DFT (LDA) predicts that a (10-10)-cut slab of MgTe (~7 Å thick, outermost Te replaced by S) has a theoretical band-gap energy of 1.29 eV.